Simulation summary

DFT-r2SCAN gives substitutional Na in zirconium (P6_3/mmc, hexagonal) a magnetic moment on the Na atom of 0 μ_B, a defect relaxation volume of 0.6 Å³ and a closest Na-Zr contact of 3.22 Å.